First-principles data

* CoTa2 (I4/mcm), Ir-for-Co substitution (IrCo), 1 in 8: DFT-PBEsol density of states within about 0.4 eV of the Fermi level 0.906 states/eV per atom
* Cr5CsSe8 (C2/m), neutral Cr self-interstitial (Cr_i), 28-atom cell: M06-2X net spin moment of the cell 36 μB, largest spin moment on one atom 3.794 μB
* Sc3CoGa3Sn2 (P-62m): DFT-PBEsol calculated band gap 0.00 eV
* RuTi2(010) surface (Cmcm), 19.8 Å film: BEEF-vdW (remark: doubtful: it includes the strain energy of another functional's geometry) surface energy 2.37 J/m2